Simulation summary

When a surface Ge atom (bonded to 2 Ge, and to 2 O of the adsorbate; 0.7 Å below the adsorbate-free surface's top heavy atom; one of 2 alike) beside reacted O2 (split into 2 × O (on Ge)) on clean (100) surface of germanium with p(2×2) ordering of buckled dimers (coverage 0.78 × 10¹⁴ cm⁻²) is calculated with HSE06 ΔSCF on r2SCAN+rVV10 geometries (remark: a 3p hole stands in for the 3d one; other products may be lower), the Ge 3d5/2 core-electron binding energy (CEBE) from the adsorbate-free substrate's vacuum level on a scale anchored to one measured line is 34.65 eV and the ΔEB(Ge 3d5/2) relative to the substrate line is 0.83 eV.